Computed values

| compound | case | theory | remark | result |
|---|---|---|---|---|
| the aqueous cleavage of the Si-F bond of Si(SiH3)3-F (a cluster model of silicon after a halogen's etch) by water | 4 further explicit waters, in pure water, associative path | LC-ωPBE-D3(BJ)/SMD//B3LYP-D4 | this method missed its lab check | Gibbs energy barrier at 25 °C (largest rise from the reactants or any minimum reached first) 72.7 kJ/mol; log10 of the Eyring rate per bond in s⁻¹ (25 °C, in pure water) 0.1 |
| solution-phase oxidation of the Ge-Ge linkage of Ge(OH)3-GeH3 (a molecular cluster representing germanium) by H2O2 together with HF in water | 3 further explicit waters, etchant at 1 mol/L, its parts already together, an alternative to the lowest path found, multistep oxidation | PBE0-D3(BJ)/SMD//B3LYP-D4 | this method missed its lab check; rough, as a constrained structure stands in for a saddle; ωB97M-V's barriers for Ge and SiGe are far above those from measured etch rates | Gibbs energy barrier at 25 °C (largest rise from the reactants or any minimum reached first) 109.6 kJ/mol |
| Si–O bond cleavage in SiH2(GeH3)-OH (a cluster model of SiGe) by HF2⁻ in aqueous solution | 3 further explicit waters, etchant at 1 mol/L, associative path | r²SCAN-D4/SMD//B3LYP-D4 | this method missed its lab check; rough, as its top isn't a saddle | Gibbs energy barrier at 25 °C (largest rise from the reactants or any minimum reached first) 47.3 kJ/mol; log10 of the Eyring rate per bond in s⁻¹ (25 °C, 1 mol/L of etchant) 4.5 |
| hydrated HF2⁻ cleaving the Si-Si bond of Si(OH)3-SiH2CH3, a cluster model of C-doped Si | 3 further explicit waters, etchant at 1 mol/L, an alternative to the lowest path found, associative path | PBE0-D3(BJ)/SMD//B3LYP-D4 | this method missed its lab check | Gibbs energy barrier at 25 °C (largest rise from the reactants or any minimum reached first) 88.6 kJ/mol |
| aqueous Si-O scission with HF as the etching species (Si(OH)F2-OSiH3 cluster for SiO2) | 6 further explicit waters, etchant at 1 mol/L, associative path | r²SCAN-D4/SMD//B3LYP-D4 | this method missed its lab check | Gibbs energy barrier at 25 °C (largest rise from the reactants or any minimum reached first) 38.7 kJ/mol; log10 of the Eyring rate per bond in s⁻¹ (25 °C, 1 mol/L of etchant) 6.0 |
| hydrolysis of the Si-Si bond in Si(SiH3)F2-SiH3 (a cluster model of silicon) in aqueous solution | 6 further explicit waters, in pure water, associative path | r²SCAN-D4/SMD//B3LYP-D4 | this method missed its lab check | Gibbs energy barrier at 25 °C (largest rise from the reactants or any minimum reached first) 59.8 kJ/mol; log10 of the Eyring rate per bond in s⁻¹ (25 °C, in pure water) 2.3 |
| aqueous oxidation of the Si-H bond of SiH(CH3)2-H (a cluster model of hydrogen-rich SiC or SiCO) by HO2⁻ | 3 further explicit waters, etchant at 1 mol/L, an alternative to the lowest path found, multistep oxidation | DLPNO-CCSD(T)/CBS//B3LYP-D4 plus ωB97M-V/SMD solvation | this method missed its lab check | Gibbs energy barrier at 25 °C (largest rise from the reactants or any minimum reached first) 73.9 kJ/mol |
| HF2⁻/NH4⁺ etching of the Ge-H bond of the Ge(SiH3)3-H cluster (model for SiGe) in water | 3 further explicit waters, etchant at 1 mol/L, its parts already together, direct path with no adduct | PBE0-D3(BJ)/SMD//B3LYP-D4 | this method missed its lab check; ωB97M-V's barriers for Ge and SiGe are far above those from measured etch rates | Gibbs energy barrier at 25 °C (largest rise from the reactants or any minimum reached first) 136.7 kJ/mol; log10 of the Eyring rate per bond in s⁻¹ (25 °C, 1 mol/L of preassociated etchant) -11.2 |
| aqueous cleavage of the Si-O bond of Si(C(CH3)3)(CH3)2-OSiH3 (a cluster model of a silylated oxide or low-k film) by HF2⁻ | 3 further explicit waters, etchant at 1 mol/L, direct path with no adduct | ωB97M-V/C-PCM//B3LYP-D4 | this method missed its lab check | Gibbs energy barrier at 25 °C (largest rise from the reactants or any minimum reached first) 113.2 kJ/mol; log10 of the Eyring rate per bond in s⁻¹ (25 °C, 1 mol/L of etchant) -7.0 |
| water attack that cleaves the Zr–N bond of the oxidized zirconium nitride surface model Zr(OH)3-NHZr(OH)3 in an aqueous medium | 3 further explicit waters, in pure water, hydrolysis | r²SCAN-D4/SMD//B3LYP-D4 | this method missed its lab check; rough, as its top isn't a saddle; the metal has fewer neighbors than in many solids, so may react far more easily than its film; the metal may hold too few waters; ωB97M-V's barriers on metals are below measured ones; forms with a further bridge, which can be much lower, were left out | Gibbs energy barrier at 25 °C (largest rise from the reactants or any minimum reached first) 46.2 kJ/mol; log10 of the Eyring rate per bond in s⁻¹ (25 °C, in pure water) 4.7 |
| the aqueous cleavage of the Si-Ge bond of SiH2(OH)-GeH3 (a cluster model of SiGe) by F⁻ | 3 further explicit waters, etchant at 1 mol/L, associative path | PBE0-D3(BJ)/SMD//B3LYP-D4 | this method missed its lab check; rough, as its top isn't a saddle; ωB97M-V's barriers for Ge and SiGe are far above those from measured etch rates | Gibbs energy barrier at 25 °C (largest rise from the reactants or any minimum reached first) 37.3 kJ/mol; log10 of the Eyring rate per bond in s⁻¹ (25 °C, 1 mol/L of etchant) 6.3 |
| the aqueous cleavage of the Hf-O bond of Hf(OH)3-OZr(OH)3 (a cluster model of doped or mixed HfO2) by HF with H3O⁺ | 3 further explicit waters, etchant at 1 mol/L, its parts already together, a path on which the metal first binds the new group | ωB97M-V/SMD//B3LYP-D4 | this method missed its lab check; the metal has fewer neighbors than in many solids, so may react far more easily than its film; the metal may hold too few waters; ωB97M-V's barriers on metals are below measured ones; forms with a further bridge, which can be much lower, were left out | Gibbs energy barrier at 25 °C (largest rise from the reactants or any minimum reached first) 55.7 kJ/mol; log10 of the Eyring rate per bond in s⁻¹ (25 °C, 1 mol/L of preassociated etchant) 3.0 |
| F⁻ attack on a Si(OSiH3)(OH)2-OSiH3 cluster representing SiO2 with Si–O bond rupture in aqueous medium | 4 further explicit waters, etchant at 1 mol/L, associative path | LC-ωPBE-D3(BJ)/SMD//B3LYP-D4 | this method missed its lab check | Gibbs energy barrier at 25 °C (largest rise from the reactants or any minimum reached first) 69.7 kJ/mol; log10 of the Eyring rate per bond in s⁻¹ (25 °C, 1 mol/L of etchant) 0.6 |
| the aqueous cleavage of the Ga-O bond of Ga(OH)2(H2O)-OSi(OH)3 (a cluster model of a silicate of Ga) by H2O2 (keeping its O-O bond) | 3 further explicit waters, etchant at 1 mol/L, a path on which the metal first binds the new group | PBE0-D3(BJ)/SMD//B3LYP-D4 | this method missed its lab check; the metal has fewer neighbors than in many solids, so may react far more easily than its film; the metal may hold too few waters; ωB97M-V's barriers on metals are below measured ones; forms with a further bridge, which can be much lower, were left out | Gibbs energy barrier at 25 °C (largest rise from the reactants or any minimum reached first) 53.4 kJ/mol; log10 of the Eyring rate per bond in s⁻¹ (25 °C, 1 mol/L of etchant) 3.4 |
| the aqueous cleavage of the Si-O bond of Si(OSiH3)2(NH2)-OSiH3 (a cluster model of silicon oxynitride) by OH⁻ | 3 further explicit waters, etchant at 1 mol/L, associative path | PBE0-D3(BJ)/SMD//B3LYP-D4 | this method missed its lab check; probably overstates the barrier, as another protonated group would leave first | Gibbs energy barrier at 25 °C (largest rise from the reactants or any minimum reached first, even off the path) 51.7 kJ/mol |
| the aqueous cleavage of the Si-N bond of Si(OH)3-NHSi(NH2)3 (a cluster model of silicon nitride) by OH⁻ | 3 further explicit waters, etchant at 1 mol/L, associative path | ωB97M-V/C-PCM//B3LYP-D4 | this method missed its lab check; ωB97M-V's Si-N barriers are far below those from measured etch rates | Gibbs energy barrier at 25 °C (largest rise from the reactants or any minimum reached first) 55.7 kJ/mol; log10 of the Eyring rate per bond in s⁻¹ (25 °C, 1 mol/L of etchant) 3.0 |
| O-O-bond-conserving cleavage of the Si-N bond of Si(NHSiH3)(NH2)2-NHSiH3 by anionic HO2⁻ in water (cluster model of silicon nitride) | 3 further explicit waters, etchant at 1 mol/L, an alternative to the lowest path found, associative path | ωB97M-V/SMD//B3LYP-D4 | this method missed its lab check; ωB97M-V's Si-N barriers are far below those from measured etch rates | Gibbs energy barrier at 25 °C (largest rise from the reactants or any minimum reached first) 62.0 kJ/mol |
| the aqueous cleavage of the Zr-O bond of Zr(OH)F2-OZr(OH)3 (a cluster model of ZrO2) by HF2⁻ | 3 further explicit waters, etchant at 1 mol/L, a path on which the metal first binds the new group | ωB97M-V/SMD//B3LYP-D4 | this method missed its lab check; the metal has fewer neighbors than in many solids, so may react far more easily than its film; the metal may hold too few waters; ωB97M-V's barriers on metals are below measured ones; forms with a further bridge, which can be much lower, were left out | Gibbs energy barrier at 25 °C (largest rise from the reactants or any minimum reached first) 45.7 kJ/mol; log10 of the Eyring rate per bond in s⁻¹ (25 °C, 1 mol/L of etchant) 4.8 |
| aqueous F⁻-assisted H2O2 oxidation of the Si-Si bond of SiH2(OH)-SiH3, a cluster model for silicon | 3 further explicit waters, etchant at 1 mol/L, its parts already together, multistep oxidation | ωB97M-V/C-PCM//B3LYP-D4 | this method missed its lab check | Gibbs energy barrier at 25 °C (largest rise from the reactants or any minimum reached first) 53.5 kJ/mol; log10 of the Eyring rate per bond in s⁻¹ (25 °C, 1 mol/L of preassociated etchant) 3.4 |
| hydrolytic scission of the Si–N linkage of Si(OSiH3)2(NH2)-NHSiH3, a molecular model of silicon oxynitride, facilitated by NH3 in aqueous medium | 3 further explicit waters, etchant at 1 mol/L, an alternative to the lowest path found, associative path | r²SCAN-D4/SMD//B3LYP-D4 | this method missed its lab check; ωB97M-V's Si-N barriers are far below those from measured etch rates | Gibbs energy barrier at 25 °C (largest rise from the reactants or any minimum reached first) 48.1 kJ/mol |
| splitting of Si(OSiH3)2(OH)-OH (model cluster for SiO2) at its Si–O bond by aqueous HF with two etchant molecules taking part | 3 further explicit waters, etchant at 1 mol/L, its parts already together, associative path | LC-ωPBE-D3(BJ)/SMD//B3LYP-D4 | this method missed its lab check | Gibbs energy barrier at 25 °C (largest rise from the reactants or any minimum reached first) 66.1 kJ/mol; log10 of the Eyring rate per bond in s⁻¹ (25 °C, 1 mol/L of preassociated etchant) 1.2 |
| the aqueous cleavage of the Si-O bond of Si(OH)2F-OSiH3 (a cluster model of SiO2) by HF2⁻ | 2 further explicit waters, etchant at 1 mol/L, an alternative to the lowest path found, associative path | LC-ωPBE-D3(BJ)/SMD//B3LYP-D4 | this method missed its lab check | Gibbs energy barrier at 25 °C (largest rise from the reactants or any minimum reached first) 40.6 kJ/mol |
| cleavage by aqueous H2SO4 of the Ti–N bond in a Ti(OH)3-NHTi(OH)3 cluster modeling the oxidized surface of titanium nitride | 3 further explicit waters, etchant at 1 mol/L, its parts already together, a path on which the metal first binds the new group | ωB97M-V/SMD//B3LYP-D4 | this method missed its lab check; the metal has fewer neighbors than in many solids, so may react far more easily than its film; the metal may hold too few waters; ωB97M-V's barriers on metals are below measured ones; forms with a further bridge, which can be much lower, were left out | Gibbs energy barrier at 25 °C (largest rise from the reactants or any minimum reached first) 29.5 kJ/mol; log10 of the Eyring rate per bond in s⁻¹ (25 °C, 1 mol/L of preassociated etchant) 7.6 |
| Ge–Ge bond scission by aqueous OH⁻ in Ge(SiH3)2(OH)-GeH3 (SiGe cluster model) | 3 further explicit waters, etchant at 1 mol/L, associative path | PBE0-D3(BJ)/SMD//B3LYP-D4 | this method missed its lab check; ωB97M-V's barriers for Ge and SiGe are far above those from measured etch rates | Gibbs energy barrier at 25 °C (largest rise from the reactants or any minimum reached first) 83.3 kJ/mol; log10 of the Eyring rate per bond in s⁻¹ (25 °C, 1 mol/L of etchant) -1.8 |
| F⁻ attack on a Sc(OH)2(H2O)-OSc(OH)2(H2O) cluster representing Sc2O3 with Sc–O bond rupture in aqueous medium | 3 further explicit waters, etchant at 1 mol/L, a path on which the metal first binds the new group | PBE0-D3(BJ)/SMD//B3LYP-D4 | this method missed its lab check; the metal has fewer neighbors than in many solids, so may react far more easily than its film; the metal may hold too few waters; ωB97M-V's barriers on metals are below measured ones; forms with a further bridge, which can be much lower, were left out | Gibbs energy barrier at 25 °C (largest rise from the reactants or any minimum reached first) 32.3 kJ/mol; log10 of the Eyring rate per bond in s⁻¹ (25 °C, 1 mol/L of etchant) 7.1 |
| breaking of the Sc-O bond by HF(aq) in scandium silicate modeled as the cluster Sc(OH)2(H2O)-OSi(OH)3 | 3 further explicit waters, etchant at 1 mol/L, a path on which the metal first binds the new group | LC-ωPBE-D3(BJ)/SMD//B3LYP-D4 | this method missed its lab check; the metal has fewer neighbors than in many solids, so may react far more easily than its film; the metal may hold too few waters; ωB97M-V's barriers on metals are below measured ones; forms with a further bridge, which can be much lower, were left out | Gibbs energy barrier at 25 °C (largest rise from the reactants or any minimum reached first) 51.6 kJ/mol; log10 of the Eyring rate per bond in s⁻¹ (25 °C, 1 mol/L of etchant) 3.8 |
| TiF3-NHTi(OH)3 + OH⁻ reaction in water (Ti–N cleavage, cluster model of an oxidized Ti nitride surface) | 3 further explicit waters, etchant at 1 mol/L, hydrolysis | PBE0-D3(BJ)/SMD//B3LYP-D4 | this method missed its lab check; rough, as its top isn't a saddle; the metal has fewer neighbors than in many solids, so may react far more easily than its film; the metal may hold too few waters; ωB97M-V's barriers on metals are below measured ones; forms with a further bridge, which can be much lower, were left out | Gibbs energy barrier at 25 °C (largest rise from the reactants or any minimum reached first) 17.8 kJ/mol; log10 of the Eyring rate per bond in s⁻¹ (25 °C, 1 mol/L of etchant) 9.7 |
| the aqueous cleavage of the Si-Si bond of Si(OH)3-SiH2F (a cluster model of silicon) by water | 3 further explicit waters, in pure water, associative path | r²SCAN-D4/SMD//B3LYP-D4 | this method missed its lab check | Gibbs energy barrier at 25 °C (largest rise from the reactants or any minimum reached first) 91.7 kJ/mol; log10 of the Eyring rate per bond in s⁻¹ (25 °C, in pure water) -3.3 |
| NH3-aided aqueous reaction of water with the SiO2 model cluster Si(OSiH3)3-OH that breaks the Si–O bond | 3 further explicit waters, etchant at 1 mol/L, an alternative to the lowest path found, associative path | r²SCAN-D4/SMD//B3LYP-D4 | this method missed its lab check | Gibbs energy barrier at 25 °C (largest rise from the reactants or any minimum reached first) 59.9 kJ/mol |
| breaking of the Si–O bond of SiF2–O by HF accompanied by H3O⁺ in aqueous solution, in the SiF2O(SiH2O) ring representing strained SiO2 | 3 further explicit waters, etchant at 1 mol/L, its parts already together, an alternative to the lowest path found, associative path | DLPNO-CCSD(T)/CBS//B3LYP-D4 plus ωB97M-V/SMD solvation | this method missed its lab check; rough, as a constrained structure stands in for a saddle | Gibbs energy barrier at 25 °C (largest rise from the reactants or any minimum reached first) 38.0 kJ/mol |
| Ge-Ge scission by HF2⁻(aq) (Ge model cluster: Ge(GeH3)(OH)2-GeH3) | no further explicit waters, etchant at 1 mol/L, associative path | ωB97M-V/SMD//B3LYP-D4 | this method missed its lab check; with so few waters the barrier may be far off; ωB97M-V's barriers for Ge and SiGe are far above those from measured etch rates | Gibbs energy barrier at 25 °C (largest rise from the reactants or any minimum reached first) 101.6 kJ/mol; log10 of the Eyring rate per bond in s⁻¹ (25 °C, 1 mol/L of etchant) -5.0; log10 of the second-order Eyring rate constant per bond in L mol⁻¹ s⁻¹ (25 °C, dilute limit) -5.0 |
| aqueous cleavage of the Si-H bond of Si-H at a corner of a ten-atom cage cut from silicon and capped with H, as on a (111) face (a cluster model of silicon) by OH⁻ with N(CH3)4⁺ | 3 further explicit waters, etchant at 1 mol/L, its parts already together, associative path | r²SCAN-D4/SMD//B3LYP-D4 | this method missed its lab check | Gibbs energy barrier at 25 °C (largest rise from the reactants or any minimum reached first) 69.5 kJ/mol; log10 of the Eyring rate per bond in s⁻¹ (25 °C, 1 mol/L of preassociated etchant) 0.6 |